First-principles data

compound  case  method  remark  result
removal of the CH₃NC(CH₃)NCH₂ ligand from adsorbed Rh(CH₃NC(CH₃)NCH₂) on Rh(111) to form Rh* + CH₃NC(CH₃)NCH₂*  -  harmonic transition-state theory on RPBE//rev-vdW-DF2  -  log₁₀ of the forward rate constant k_f (s⁻¹) at 200 °C 10.6; log₁₀ of the forward rate constant k_f (s⁻¹) at 300 °C 11.1; log₁₀ of the forward rate constant k_f (s⁻¹) at 400 °C 11.4; log10(k_rev/s⁻¹) at 300 °C, per site at unit coverages 8.3
dissociation of adsorbed SiFI₂ into SiFI* and I* on Si-terminated TaSi₂(10-12)  -  harmonic transition-state theory on r2SCAN+rVV10//rev-vdW-DF2  the same calculation in rev-vdW-DF2 missed its lab check on barriers  log₁₀ of the forward rate constant k_f (s⁻¹) at 200 °C 11.5; log₁₀ of the forward rate constant k_f (s⁻¹) at 300 °C 11.7; log₁₀ of the forward rate constant k_f (s⁻¹) at 400 °C 11.9
reaction CH₃CH₂CH₂(a) → CH₃CH₂CH(a) + H(a) on Al-terminated γ-TiAl(110)  -  harmonic transition-state theory on optB88-vdW//rev-vdW-DF2  the same calculation in rev-vdW-DF2 missed its lab check on barriers  log₁₀ of the forward rate constant k_f (s⁻¹) at 200 °C 5.2; log₁₀ of the forward rate constant k_f (s⁻¹) at 300 °C 6.4; log₁₀ of the forward rate constant k_f (s⁻¹) at 400 °C 7.3; log10(k_rev/s⁻¹) at 300 °C, per site at unit coverages 2.2
surface reaction of acac ligands with adsorbed CH₃OH to adsorbed Hacac and CH₃O on Mo(321)  Hacac: acetylacetone (enol), acac: acetylacetonate  harmonic transition-state theory on RPBE//rev-vdW-DF2  -  200 °C forward rate constant per site at unit coverages, log10(k/s⁻¹) 6.7; 300 °C forward rate constant per site at unit coverages, log10(k/s⁻¹) 7.7; 400 °C forward rate constant per site at unit coverages, log10(k/s⁻¹) 8.4; log10(k_rev/s⁻¹) at 300 °C, per site at unit coverages 1.6
H–H bond breaking (H₂* → 2 H*) on Ru(0001) at an acac precoverage of 2.5 per nm²  1.59 nm² cell, acac: acetylacetonate  harmonic transition-state theory on optB88-vdW//rev-vdW-DF2  the same calculation in rev-vdW-DF2 missed its lab check on clean surfaces' barriers  log₁₀ of the forward rate constant k_f (s⁻¹) at 200 °C 13.0; log₁₀ of the forward rate constant k_f (s⁻¹) at 300 °C 13.1; log₁₀ of the forward rate constant k_f (s⁻¹) at 400 °C 13.1; log10(k_rev/s⁻¹) at 300 °C, per site at unit coverages 7.2; log10(reaction probability per collision from the gas) at 300 °C, site blocking by the layer ignored 0.0
the reaction CH3CCHCCH2* → CH2CCHCCH2* + H* on Al/Sc-terminated Al3Sc(111)  -  harmonic transition-state theory on RPBE//rev-vdW-DF2  -  log₁₀ of the forward rate constant k_f (s⁻¹) at 200 °C 4.6; log₁₀ of the forward rate constant k_f (s⁻¹) at 300 °C 6.1; log₁₀ of the forward rate constant k_f (s⁻¹) at 400 °C 7.1; log10(k_rev/s⁻¹) at 300 °C, per site at unit coverages 8.2
reaction Ti(CH3)* + H* → Ti* + CH4* on Si-terminated C49-TiSi2(021) (axes a < c < b)  -  harmonic transition-state theory on optB88-vdW//rev-vdW-DF2  the same calculation in rev-vdW-DF2 missed its lab check on barriers; the saddle is only one stage's, and another may be higher; DFT didn't follow the whole path  200 °C forward rate constant per site at unit coverages, log10(k/s⁻¹) 4.4; 300 °C forward rate constant per site at unit coverages, log10(k/s⁻¹) 6.1; 400 °C forward rate constant per site at unit coverages, log10(k/s⁻¹) 7.3; log10(k_rev/s⁻¹) at 300 °C, per site at unit coverages 5.5
dissociation of adsorbed SiFI₂ into adsorbed SiFI and I on the Co/Si-terminated CoSi(100) surface  -  harmonic transition-state theory on RPBE//rev-vdW-DF2  -  log₁₀ of the forward rate constant k_f (s⁻¹) at 200 °C 10.1; log₁₀ of the forward rate constant k_f (s⁻¹) at 300 °C 10.6; log₁₀ of the forward rate constant k_f (s⁻¹) at 400 °C 10.9; log10(k_rev/s⁻¹) at 300 °C, per site at unit coverages 10.4
reaction Ir(acac)* → Ir* + acac* on Al/Ir-terminated IrAl(110)  acac: acetylacetonate  harmonic transition-state theory on optB88-vdW//rev-vdW-DF2  the same calculation in rev-vdW-DF2 missed its lab check on barriers; the saddle is mainly another motion than the bond's breaking  log₁₀ of the forward rate constant k_f (s⁻¹) at 200 °C 1.9; log₁₀ of the forward rate constant k_f (s⁻¹) at 300 °C 3.8; log₁₀ of the forward rate constant k_f (s⁻¹) at 400 °C 5.2; log10(k_rev/s⁻¹) at 300 °C, per site at unit coverages 4.4
elementary step CH₂OH* + * → HCHO* + H* on Cu(111)  -  harmonic transition-state theory on rev-vdW-DF2  this method missed its lab check on barriers  log₁₀ of the forward rate constant k_f (s⁻¹) at 200 °C 4.9; log₁₀ of the forward rate constant k_f (s⁻¹) at 300 °C 6.4; log₁₀ of the forward rate constant k_f (s⁻¹) at 400 °C 7.4; log10(k_rev/s⁻¹) at 300 °C, per site at unit coverages 5.4
SiHF₃* dissociation to SiHF₂* + F* on Si-terminated RhSi(011), a MnP-type structure indexed with b < a < c  -  harmonic transition-state theory on rev-vdW-DF2  this method missed its lab check on barriers; only an estimate, as no saddle converged  log₁₀ of the forward rate constant k_f (s⁻¹) at 200 °C 12.6; log₁₀ of the forward rate constant k_f (s⁻¹) at 300 °C 12.3; log₁₀ of the forward rate constant k_f (s⁻¹) at 400 °C 12.2; log10(k_rev/s⁻¹) at 300 °C, per site at unit coverages 4.0; reactive sticking coefficient at 300 °C (log10) -0.9
reaction AlH3(N(CH3)3)* → AlH2(N(CH3)3)* + H* on Al/Ni-terminated NiAl(110) precovered with 1.8 (Cp) per nm²  periodic surface cell of 1.64 square nanometres  harmonic transition-state theory on rev-vdW-DF2  this method missed its lab check on clean surfaces' barriers; may be too fast, as any rise to the separated fragments isn't counted  log₁₀ of the forward rate constant k_f (s⁻¹) at 200 °C 11.5; log₁₀ of the forward rate constant k_f (s⁻¹) at 300 °C 11.8; log₁₀ of the forward rate constant k_f (s⁻¹) at 400 °C 12.0; log10(reaction probability per collision from the gas) at 300 °C, site blocking by the layer ignored 0.0
splitting of Ir(CO)₃* into co-products Ir(CO)₂* and CO* on the (111) face of iridium  -  harmonic transition-state theory on rev-vdW-DF2  this method missed its lab check on barriers  log₁₀ of the forward rate constant k_f (s⁻¹) at 200 °C 12.1; log₁₀ of the forward rate constant k_f (s⁻¹) at 300 °C 12.2; log₁₀ of the forward rate constant k_f (s⁻¹) at 400 °C 12.3; log10(k_rev/s⁻¹) at 300 °C, per site at unit coverages 9.3
reaction Hf(N(CH3)2)4* → Hf(CH3NCH2)(N(CH3)2)3* + H* on Hf/N-terminated HfN(100)  -  harmonic transition-state theory on r2SCAN+rVV10//rev-vdW-DF2  the same calculation in rev-vdW-DF2 missed its lab check on barriers; the program warned about an electronic state; the barrier may be too low, as DFT didn't follow the whole path  log₁₀ of the forward rate constant k_f (s⁻¹) at 200 °C 10.6; log₁₀ of the forward rate constant k_f (s⁻¹) at 300 °C 10.9; log₁₀ of the forward rate constant k_f (s⁻¹) at 400 °C 11.1; log10(k_rev/s⁻¹) at 300 °C, per site at unit coverages 0.8; reactive sticking coefficient at 300 °C (log10) 0.0
dissociation of adsorbed CH₃N(CH)CH₂CH₂N(CH₂)CH₃ into adsorbed CH₃N(C)CH₂CH₂N(CH₂)CH₃ and H on the Al/Co-terminated CoAl(110) surface  -  harmonic transition-state theory on RPBE//rev-vdW-DF2  -  log₁₀ of the forward rate constant k_f (s⁻¹) at 200 °C 13.0; log₁₀ of the forward rate constant k_f (s⁻¹) at 300 °C 13.1; log₁₀ of the forward rate constant k_f (s⁻¹) at 400 °C 13.1; log10(k_rev/s⁻¹) at 300 °C, per site at unit coverages -2.4
cyclo[C(CH₂CH₃)CH₂CH₂CH₂CH₂]* → cyclo[C(CH₂CH₃)CH₂CH₂CH₂CH]* + H* on Ru/Si-terminated CsCl-type RuSi(110)  -  harmonic transition-state theory on rev-vdW-DF2  this method missed its lab check on barriers  log₁₀ of the forward rate constant k_f (s⁻¹) at 200 °C 12.3; log₁₀ of the forward rate constant k_f (s⁻¹) at 300 °C 12.7; log₁₀ of the forward rate constant k_f (s⁻¹) at 400 °C 12.9; log10(k_rev/s⁻¹) at 300 °C, per site at unit coverages 10.6
TiSi(210) surface reaction CH₂CHC* → CHCHC* + H* (Si-terminated slab, cell edges b < c < a)  -  harmonic transition-state theory on RPBE//rev-vdW-DF2  -  log₁₀ of the forward rate constant k_f (s⁻¹) at 200 °C 3.1; log₁₀ of the forward rate constant k_f (s⁻¹) at 300 °C 4.8; log₁₀ of the forward rate constant k_f (s⁻¹) at 400 °C 5.9; log10(k_rev/s⁻¹) at 300 °C, per site at unit coverages 7.2
dissociation of SiH₂CH₃* into SiHCH₃* and H* on Si-terminated hexagonal MoSi₂(10-11)  -  harmonic transition-state theory on r2SCAN+rVV10//rev-vdW-DF2  the same calculation in rev-vdW-DF2 missed its lab check on barriers  log₁₀ of the forward rate constant k_f (s⁻¹) at 200 °C 10.2; log₁₀ of the forward rate constant k_f (s⁻¹) at 300 °C 10.7; log₁₀ of the forward rate constant k_f (s⁻¹) at 400 °C 11.0; log10(k_rev/s⁻¹) at 300 °C, per site at unit coverages 5.7
the reaction MoOBr4* → MoOBr3* + Br* on Si-terminated Mo3Si(110)  -  harmonic transition-state theory on RPBE//rev-vdW-DF2  -  log₁₀ of the forward rate constant k_f (s⁻¹) at 200 °C 11.8; log₁₀ of the forward rate constant k_f (s⁻¹) at 300 °C 11.9; log₁₀ of the forward rate constant k_f (s⁻¹) at 400 °C 12.0; log10(k_rev/s⁻¹) at 300 °C, per site at unit coverages 8.0; reactive sticking coefficient at 300 °C (log10) 0.0
reaction CO* → C* + O* on Mo/N-terminated β-Mo2N(001)  -  harmonic transition-state theory on optB88-vdW//rev-vdW-DF2  the same calculation in rev-vdW-DF2 missed its lab check on barriers  log₁₀ of the forward rate constant k_f (s⁻¹) at 200 °C 1.7; log₁₀ of the forward rate constant k_f (s⁻¹) at 300 °C 3.6; log₁₀ of the forward rate constant k_f (s⁻¹) at 400 °C 5.0; log10(k_rev/s⁻¹) at 300 °C, per site at unit coverages -5.6; reactive sticking coefficient at 300 °C (log10) 0.0
reaction Sc(acac)* + H* → Sc* + Hacac* on Sc/Si-terminated ScSi(010) (axes c < a < b)  Hacac: acetylacetone (enol), acac: acetylacetonate  harmonic transition-state theory on r2SCAN+rVV10//rev-vdW-DF2  the same calculation in rev-vdW-DF2 missed its lab check on barriers; the program warned about an electronic state; the saddle is only one stage's, and another may be higher; DFT didn't follow the whole path  200 °C forward rate constant per site at unit coverages, log10(k/s⁻¹) -25.4; 300 °C forward rate constant per site at unit coverages, log10(k/s⁻¹) -18.7; 400 °C forward rate constant per site at unit coverages, log10(k/s⁻¹) -14.0; log10(k_rev/s⁻¹) at 300 °C, per site at unit coverages 10.4
PtSi(011) surface reaction cyclo[CH(SiCl₃)CHCHCHCH]* → cyclo[CH(SiCl₂)CHCHCHCH]* + Cl* (silicon termination, unit cell with b < a < c)  -  harmonic transition-state theory on rev-vdW-DF2  this method missed its lab check on barriers  log₁₀ of the forward rate constant k_f (s⁻¹) at 200 °C 1.8; log₁₀ of the forward rate constant k_f (s⁻¹) at 300 °C 3.8; log₁₀ of the forward rate constant k_f (s⁻¹) at 400 °C 5.2; log10(k_rev/s⁻¹) at 300 °C, per site at unit coverages -4.8; reactive sticking coefficient at 300 °C (log10) 0.0
reaction Zr(cyclo[CCHCHCHCH])* → Zr* + cyclo[CCHCHCHCH]* on Si-terminated ZrSi2(021) (axes c < a < b)  -  harmonic transition-state theory on r2SCAN+rVV10//rev-vdW-DF2  the same calculation in rev-vdW-DF2 missed its lab check on barriers  log₁₀ of the forward rate constant k_f (s⁻¹) at 200 °C -12.7; log₁₀ of the forward rate constant k_f (s⁻¹) at 300 °C -8.1; log₁₀ of the forward rate constant k_f (s⁻¹) at 400 °C -4.8; log10(k_rev/s⁻¹) at 300 °C, per site at unit coverages 1.9
elementary step CH₂NH₂* + * → CH₂NH* + H* on tetragonal WSi₂(112) with Si termination  -  harmonic transition-state theory on RPBE//rev-vdW-DF2  -  log₁₀ of the forward rate constant k_f (s⁻¹) at 200 °C 2.8; log₁₀ of the forward rate constant k_f (s⁻¹) at 300 °C 4.6; log₁₀ of the forward rate constant k_f (s⁻¹) at 400 °C 5.8; log10(k_rev/s⁻¹) at 300 °C, per site at unit coverages 1.4